Relaxed structures from a DFT study of Cd on Ga's site at the Ga core of the 90° Shockley partial in GaAs (F-43m)

They can include metastable forms and reference structures, such as a clean host or a free molecule. Learned potentials proposed many of the starting structures, and made any amorphous part.

The defect in the dipole's cell (As288CdGa287, net moment 1 μB), relaxed in r2SCAN:
576
Lattice="19.6274 -19.6999 0.0151 21.968 19.6999 -0.0305 0 0 16.0337" pbc="T T T"
As 15.686 -13.535 0.015
Ga 18.006 -12.714 0.013
As 10.98 -10.266 0.023
As 17.969 -10.252 0.012
Ga 20.288 -9.437 0.008
As 20.318 -6.977 0.011
As 27.2 -6.981 0
Ga 8.601 -6.154 0.023
Ga 22.635 -6.152 0.004
Ga 29.505 -6.19 0.015
Ga 15.692 -6.141 0.004
As 36.231 -3.783 -0.01
As 8.518 -3.699 0.027
As 22.752 -3.692 0.002
As 29.562 -3.736 0.001
Ga 3.829 -2.871 0.013
Ga 18.172 -2.866 0.004
As 3.554 -0.41 0.023
As 18.498 -0.419 -0.001
Ga 1.193 0.417 0.01
As 35.458 2.821 0.01
As 21.134 2.872 0
As 14.377 3.017 0.023
Ga 23.471 3.705 -0.007
Ga 37.769 3.706 -0.006
Ga 9.871 3.817 -0.006
Ga 16.658 3.77 0.019
As 30.605 6.092 0.023
As 16.719 6.203 0.015
As 23.581 6.16 -0.001
Ga 32.943 6.944 0
Ga 12.146 7.012 -0.001
Ga 19.014 7.005 0.006
Ga 25.914 6.967 0
As 12.137 9.435 -0.006
As 19.027 9.45 0.007
As 25.947 9.428 -0.001
Ga 14.435 10.226 0.028
Ga 28.274 10.244 0.008
Ga 21.327 10.269 -0.001
As 21.288 12.722 -0.003
As 28.247 12.71 -0.006
Ga 16.692 13.48 -0.007
Ga 23.592 13.542 -0.008
As 23.491 15.998 -0.014
Ga 18.857 16.802 -0.014
Ga 7.901 0.434 0.077
Ga 30.598 3.604 0.065
As 14.406 12.66 0.061
Ga 31.877 -3.009 0.187
Ga 13.884 0.641 0.317
As 32.439 -0.622 0.679
Ga 11.681 0.631 1.432
As 34.714 -0.608 1.76
As 12.254 -3.595 1.886
As 28.765 -0.473 1.922
Ga 24.31 0.424 1.93
As 10.986 2.952 1.946
As 16.997 -16.819 2.017
Ga 19.302 -15.99 2.013
As 19.177 -13.536 2.013
As 26.048 -13.496 1.99
Ga 14.474 -12.753 2.02
Ga 21.482 -12.719 2.005
As 14.465 -10.268 2.014
As 21.439 -10.262 2.009
As 28.304 -10.24 1.996
Ga 30.614 -9.491 2.007
Ga 9.819 -9.414 2.033
Ga 16.798 -9.436 2.018
Ga 23.738 -9.431 2.007
As 30.603 -7.07 2.006
As 16.832 -6.964 2.023
As 23.762 -6.979 2.007
As 9.832 -6.924 2.022
Ga 19.169 -6.153 2.015
Ga 26.066 -6.168 2
Ga 12.179 -6.079 1.96
As 5.034 -3.68 2.027
As 19.289 -3.69 2.02
As 26.155 -3.713 1.994
Ga 35.105 -3.025 2.009
Ga 21.628 -2.857 2.002
Ga 28.462 -2.929 1.999
Ga 14.688 -2.814 1.995
As 21.948 -0.409 1.985
Ga 17.502 0.419 2.046
Ga 39.293 0.427 1.976
As 4.251 2.867 1.998
As 17.724 2.875 2.019
As 24.632 2.869 1.986
Ga 34.162 3.559 2.009
Ga 20.027 3.706 2.013
Ga 27.012 3.658 1.991
Ga 6.493 3.766 1.967
Ga 13.227 3.847 1.996
As 27.089 6.129 1.997
As 34.105 6.062 1.997
As 20.132 6.161 2.01
As 13.28 6.259 2.017
Ga 29.439 6.93 2.033
Ga 8.698 7.035 1.965
Ga 15.585 7.004 2.019
Ga 22.442 6.988 2.006
As 15.586 9.435 2.028
As 22.475 9.445 2.005
As 29.463 9.417 2.011
Ga 17.876 10.256 2.013
Ga 24.791 10.265 2.003
As 17.832 12.701 2.012
As 24.765 12.726 1.999
Ga 20.119 13.53 2.001
Ga 27.083 13.558 2.002
As 20.009 15.981 1.992
Ga 22.291 16.817 1.982
As 21.994 19.276 1.96
Ga 32.891 -6.293 2.108
Ga 7.353 -2.809 2.06
As 15.216 -0.401 2.081
Ga 4.669 0.419 2.054
As 31.708 2.762 2.119
As 32.853 -3.868 2.214
As 7.052 -0.349 2.195
Ga 31.023 0.382 2.394
As 11.79 -0.381 3.697
Ga 11.183 -2.771 3.932
As 38.085 -0.429 3.92
Ga 27.637 0.393 3.897
Ga 35.692 0.403 3.923
As 20.445 -16.828 4.02
Ga 22.733 -15.997 4.018
As 15.679 -13.547 4.021
As 22.619 -13.547 4.014
Ga 18.001 -12.722 4.017
Ga 24.905 -12.717 4.009
As 10.986 -10.282 4.028
As 17.968 -10.26 4.018
As 24.86 -10.272 4.01
Ga 27.152 -9.466 4.003
Ga 13.306 -9.404 4.014
Ga 20.286 -9.443 4.014
As 20.316 -6.983 4.016
As 27.149 -7.037 4.006
As 13.324 -6.913 3.999
Ga 29.46 -6.327 4.008
Ga 22.629 -6.153 4.009
Ga 15.677 -6.116 4.031
Ga 8.674 -6.026 4.026
As 29.45 -3.916 3.988
As 36.223 -3.753 4.043
As 22.741 -3.696 4.005
As 15.773 -3.646 4.047
As 8.702 -3.516 4.025
Ga 3.783 -2.885 4.014
Ga 18.154 -2.85 4.029
Ga 25.057 -2.875 3.994
As 3.438 -0.43 3.988
As 25.326 -0.423 3.973
Ga 1.121 0.415 3.989
Ga 20.862 0.422 4.031
As 28.147 2.818 4.018
As 14.296 2.877 3.974
As 21.155 2.872 4.011
As 35.422 2.85 4.001
As 7.582 3.009 3.988
Ga 16.59 3.696 4.015
Ga 23.49 3.7 3.999
Ga 37.761 3.692 3.985
Ga 9.855 3.83 3.955
As 16.686 6.149 4.02
As 23.598 6.16 4.003
As 9.849 6.255 3.955
Ga 32.945 6.925 4.011
Ga 12.139 7.036 4.015
Ga 18.986 6.972 4.013
Ga 25.931 6.978 4.001
As 19.01 9.423 4.013
As 25.972 9.447 4.001
As 12.13 9.458 4.013
Ga 14.441 10.208 4.039
Ga 21.31 10.253 4.008
Ga 28.303 10.285 4.008
As 21.27 12.707 4.005
As 28.308 12.77 3.999
Ga 16.684 13.499 4.023
Ga 23.572 13.527 3.998
As 23.456 15.981 3.989
Ga 18.844 16.819 3.988
As 18.513 -0.406 4.092
Ga 14.079 0.403 4.077
Ga 30.573 3.604 4.116
As 30.597 6.088 4.063
As 14.42 12.632 4.074
Ga 31.665 -3.043 4.212
Ga 8.092 0.622 4.245
As 31.138 -0.639 4.686
Ga 10.309 0.615 5.327
As 28.849 -0.632 5.749
Ga 39.232 0.412 5.95
As 10.949 2.933 5.918
As 16.963 -16.828 6.026
Ga 19.275 -16.002 6.025
As 19.162 -13.545 6.025
As 26.042 -13.501 6.024
Ga 14.51 -12.711 6.029
Ga 21.468 -12.728 6.022
As 21.427 -10.27 6.022
As 14.483 -10.239 6.019
As 28.303 -10.248 6.005
Ga 30.605 -9.471 6.03
Ga 9.82 -9.42 6.029
Ga 16.813 -9.427 6.024
Ga 23.726 -9.443 6.013
As 16.845 -6.964 6.024
As 23.744 -6.994 6.015
As 30.595 -7.048 6.035
As 9.831 -6.93 6.022
Ga 19.178 -6.153 6.023
Ga 26.048 -6.201 6.013
Ga 12.169 -6.067 6.019
As 26.108 -3.756 6.005
As 4.996 -3.716 6.008
As 19.299 -3.695 6.026
As 12.223 -3.577 6.022
Ga 28.41 -3.033 5.975
Ga 21.636 -2.864 6.018
Ga 35.058 -2.918 6.032
Ga 7.298 -2.829 5.99
As 34.756 -0.46 5.975
As 6.739 -0.418 5.979
As 21.957 -0.416 6.035
Ga 4.464 0.407 6.02
Ga 24.284 0.432 6.003
As 4.236 2.871 6.007
As 17.698 2.868 6.023
As 24.616 2.875 6.012
Ga 13.236 3.731 5.979
Ga 20.017 3.691 6.012
Ga 26.979 3.685 6
Ga 34.24 3.674 6.045
Ga 6.494 3.76 6.015
As 20.124 6.149 6.014
As 27.078 6.147 6.012
As 34.159 6.139 6.016
As 13.261 6.176 5.999
Ga 8.7 7.021 5.969
Ga 15.558 6.974 6.023
Ga 22.438 6.973 6.007
Ga 29.425 6.955 6.045
As 15.574 9.413 6.041
As 22.469 9.43 6.008
As 29.458 9.432 6.02
Ga 17.866 10.238 6.017
Ga 24.785 10.247 6.005
As 17.828 12.683 6.02
As 24.749 12.705 5.999
Ga 20.11 13.532 6.006
Ga 27.064 13.53 5.994
As 19.997 15.987 5.997
Ga 22.278 16.82 5.989
As 21.961 19.279 5.955
Ga 32.892 -6.278 6.084
As 32.849 -3.854 6.15
Ga 14.63 -2.788 6.072
Ga 17.323 0.425 6.091
As 31.903 2.827 6.124
As 14.933 -0.337 6.225
Ga 32.473 0.431 6.405
As 10.161 -0.397 7.615
Ga 10.801 -2.782 7.919
As 25.487 -0.425 7.939
Ga 27.889 0.405 7.885
Ga 9.852 3.796 7.91
As 20.442 -16.831 8.028
Ga 22.734 -16.004 8.029
As 15.682 -13.541 8.036
As 22.626 -13.547 8.025
Ga 18.002 -12.717 8.035
Ga 24.904 -12.681 8.017
As 10.982 -10.27 8.041
As 17.967 -10.254 8.032
As 24.87 -10.241 8.019
Ga 13.309 -9.419 8.028
Ga 20.286 -9.439 8.029
Ga 27.171 -9.443 8.012
As 20.316 -6.978 8.031
As 27.179 -7.003 8.018
As 13.341 -6.937 8.012
Ga 8.594 -6.152 8.018
Ga 22.633 -6.154 8.024
Ga 29.479 -6.218 8.033
Ga 15.69 -6.14 8.033
As 29.514 -3.781 8.015
As 36.207 -3.759 8.026
As 8.505 -3.7 7.997
As 15.804 -3.679 8.04
As 22.75 -3.694 8.023
Ga 3.796 -2.886 8.019
Ga 18.168 -2.868 8.036
Ga 25.072 -2.866 8.011
As 3.426 -0.434 8.045
As 38.21 -0.432 7.991
Ga 1.098 0.408 8.017
Ga 7.857 0.376 7.952
Ga 20.821 0.421 8.025
Ga 35.879 0.352 7.999
As 28.187 2.845 7.978
As 35.447 2.811 8.03
As 7.629 2.864 7.981
As 21.131 2.867 8.024
As 14.36 3.007 8.017
Ga 23.469 3.7 8.015
Ga 37.753 3.697 8.016
Ga 16.645 3.759 8.024
As 30.605 6.091 8.043
As 9.838 6.223 7.965
As 16.711 6.192 8.027
As 23.58 6.154 8.017
Ga 32.946 6.938 8.024
Ga 12.136 7.001 7.993
Ga 19.005 6.997 8.018
Ga 25.913 6.962 8.018
As 12.132 9.427 8.004
As 19.02 9.442 8.021
As 25.945 9.422 8.014
Ga 14.429 10.227 8.043
Ga 28.272 10.239 8.023
Ga 21.318 10.262 8.011
As 21.274 12.714 8.008
As 28.243 12.703 8.006
Ga 16.676 13.5 8.017
Ga 23.576 13.531 8.002
As 23.463 15.985 7.99
Ga 18.838 16.809 8.005
As 18.483 -0.42 8.061
Ga 30.598 3.603 8.09
As 14.397 12.662 8.081
Ga 31.802 -3.005 8.179
Ga 13.881 0.628 8.295
As 32.288 -0.656 8.578
Ga 11.591 0.7 9.231
As 12.189 -3.54 9.912
As 34.684 -0.52 9.926
As 10.981 2.995 9.9
As 16.991 -16.826 10.039
Ga 19.293 -15.996 10.036
As 19.177 -13.541 10.034
As 26.053 -13.508 10.001
Ga 14.472 -12.756 10.041
Ga 21.48 -12.723 10.029
As 14.465 -10.269 10.034
As 21.438 -10.266 10.029
As 28.31 -10.252 10.011
Ga 30.618 -9.488 10.019
Ga 9.816 -9.411 10.045
Ga 16.798 -9.438 10.039
Ga 23.737 -9.436 10.027
As 30.607 -7.067 10.021
As 16.832 -6.967 10.046
As 23.759 -6.984 10.027
As 9.819 -6.919 10.028
Ga 19.169 -6.156 10.037
Ga 26.063 -6.176 10.021
Ga 12.156 -6.043 9.981
As 4.99 -3.725 10.029
As 19.291 -3.694 10.045
As 26.149 -3.722 10.017
Ga 7.299 -2.873 10.004
Ga 21.63 -2.861 10.025
Ga 28.454 -2.935 10.018
Ga 35.105 -2.917 10.041
Ga 14.636 -2.822 10.025
As 6.938 -0.456 9.988
As 28.745 -0.48 9.964
As 21.951 -0.413 10.014
Ga 4.613 0.4 10.021
Ga 24.314 0.421 9.953
Ga 39.298 0.418 10.004
As 4.271 2.86 10.009
As 17.697 2.871 10.036
As 24.633 2.866 10.006
Ga 34.176 3.544 10.041
Ga 6.53 3.749 9.978
Ga 20.011 3.697 10.03
Ga 27.013 3.656 10.01
Ga 13.224 3.867 9.979
As 27.089 6.126 10.015
As 34.107 6.053 10.021
As 20.12 6.152 10.024
As 13.279 6.275 10.019
Ga 8.707 7.019 9.973
Ga 15.585 7.009 10.029
Ga 22.431 6.978 10.021
As 15.585 9.44 10.042
As 22.463 9.433 10.019
As 29.461 9.413 10.028
Ga 24.778 10.249 10.016
Ga 17.874 10.259 10.025
As 17.83 12.704 10.023
As 24.744 12.705 10.01
Ga 20.117 13.531 10.015
Ga 27.058 13.524 10.011
As 20.007 15.98 10.004
Ga 22.288 16.813 9.998
As 21.993 19.272 10.002
Ga 32.887 -6.253 10.121
As 15.097 -0.397 10.139
Ga 17.425 0.42 10.092
As 31.719 2.744 10.133
Ga 29.441 6.925 10.053
As 32.857 -3.827 10.203
Ga 31.021 0.36 10.373
As 11.384 -0.307 11.697
Ga 27.627 0.397 11.924
Ga 35.836 0.4 11.905
Ga 9.889 3.85 11.925
As 20.462 -16.831 12.037
Ga 22.756 -16.009 12.029
As 22.632 -13.555 12.031
As 15.689 -13.543 12.039
Ga 18.007 -12.72 12.036
Ga 24.917 -12.722 12.021
As 10.98 -10.277 12.044
As 17.973 -10.26 12.036
As 24.868 -10.276 12.026
Ga 27.16 -9.472 12.018
Ga 13.3 -9.399 12.026
Ga 20.29 -9.444 12.033
As 20.321 -6.986 12.034
As 27.156 -7.041 12.023
As 13.314 -6.904 12.007
Ga 29.465 -6.323 12.022
Ga 22.633 -6.155 12.029
Ga 8.649 -6.052 12.034
Ga 15.67 -6.116 12.048
As 29.461 -3.912 12.005
As 22.747 -3.701 12.026
As 36.242 -3.745 12.039
As 8.623 -3.554 12.022
Ga 3.795 -2.894 12.031
Ga 18.142 -2.853 12.045
Ga 25.062 -2.879 12.017
Ga 11.053 -2.772 11.965
As 3.496 -0.434 12.024
As 25.326 -0.427 11.997
As 38.194 -0.426 12
Ga 1.167 0.414 12.019
Ga 20.843 0.421 12.045
Cd 8.251 0.487 11.994
As 28.149 2.818 12.037
As 35.447 2.844 12.035
As 14.253 2.914 11.99
As 21.144 2.869 12.027
As 7.658 3.019 11.99
Ga 16.578 3.697 12.033
Ga 23.483 3.697 12.014
Ga 37.766 3.698 12.008
As 16.676 6.151 12.035
As 23.591 6.157 12.018
As 9.88 6.27 11.975
Ga 32.945 6.927 12.026
Ga 18.981 6.97 12.027
Ga 25.925 6.972 12.016
Ga 12.161 7.062 12.025
As 19.009 9.421 12.026
As 25.962 9.44 12.016
As 12.14 9.479 12.029
Ga 21.309 10.251 12.024
Ga 28.294 10.271 12.024
As 21.271 12.705 12.019
As 28.288 12.751 12.012
Ga 16.693 13.513 12.035
Ga 23.573 13.525 12.014
As 23.463 15.98 12.005
Ga 18.869 16.821 12.012
As 15.757 -3.645 12.061
As 18.482 -0.407 12.109
Ga 13.906 0.467 12.095
Ga 30.584 3.584 12.128
As 30.6 6.077 12.082
Ga 14.449 10.231 12.052
As 14.425 12.655 12.082
Ga 31.679 -3.035 12.214
As 31.172 -0.633 12.724
As 28.868 -0.619 13.764
Ga 10.823 0.678 13.834
As 34.832 -0.463 13.94
As 16.985 -16.824 14.047
Ga 19.294 -15.998 14.041
As 19.174 -13.542 14.042
As 26.06 -13.501 14.038
Ga 14.512 -12.709 14.039
Ga 21.48 -12.727 14.035
As 21.435 -10.269 14.038
As 14.483 -10.239 14.028
As 28.315 -10.245 14.024
Ga 9.815 -9.417 14.047
Ga 16.814 -9.429 14.037
Ga 23.734 -9.441 14.028
As 16.847 -6.967 14.035
As 23.753 -6.992 14.033
As 9.817 -6.925 14.041
Ga 19.18 -6.155 14.036
Ga 26.058 -6.196 14.028
Ga 12.158 -6.073 14.027
As 26.127 -3.752 14.026
As 5.005 -3.718 14.033
As 19.301 -3.699 14.033
As 12.198 -3.577 14.014
Ga 28.43 -3.018 13.989
Ga 21.637 -2.866 14.03
Ga 35.092 -2.924 14.03
As 21.958 -0.419 14.037
Ga 4.635 0.404 14.01
Ga 24.279 0.436 14.014
Ga 39.332 0.424 13.988
As 4.285 2.863 14.013
As 17.683 2.871 14.04
As 24.615 2.878 14.025
As 10.972 3.063 13.979
Ga 20.009 3.692 14.027
Ga 26.978 3.69 14.012
Ga 6.542 3.757 14.009
Ga 13.294 3.795 14.032
As 27.076 6.15 14.028
As 34.16 6.145 14.032
As 13.274 6.224 14.025
As 20.12 6.151 14.03
Ga 8.715 7.02 13.991
Ga 15.578 6.995 14.045
Ga 22.435 6.974 14.023
As 22.468 9.432 14.025
As 29.455 9.43 14.036
Ga 17.878 10.243 14.032
Ga 24.784 10.248 14.022
As 17.843 12.684 14.027
As 24.751 12.707 14.017
Ga 20.125 13.532 14.026
Ga 27.067 13.527 14.013
As 20.022 15.985 14.018
Ga 22.305 16.82 14.015
As 22.043 19.282 14.003
Ga 30.614 -9.461 14.05
As 30.607 -7.036 14.051
Ga 32.904 -6.267 14.1
Ga 7.316 -2.863 14.051
Ga 14.606 -2.782 14.077
As 6.963 -0.435 14.081
Ga 17.274 0.431 14.092
As 31.923 2.813 14.149
Ga 34.255 3.682 14.053
Ga 29.425 6.952 14.058
As 15.582 9.43 14.055
As 32.873 -3.838 14.159
As 14.843 -0.318 14.219
Ga 32.586 0.428 14.416
As 10.206 -0.446 15.873
As 25.483 -0.421 15.95
Ga 27.882 0.411 15.888
Ga 35.94 0.381 15.919
As 20.465 -16.828 16.042
Ga 22.756 -16.005 16.03
As 22.639 -13.545 16.036
Ga 24.914 -12.675 16.029
As 24.881 -10.232 16.034
Ga 13.311 -9.426 16.036
Ga 27.182 -9.425 16.026
As 13.346 -6.949 16.012
As 15.81 -3.679 16.03
Ga 10.842 -2.862 15.966
Ga 25.074 -2.862 16.021
As 38.246 -0.434 15.994
Ga 20.828 0.425 16.017
As 28.186 2.849 15.99
As 7.643 2.899 16.02
As 9.846 6.24 16.001
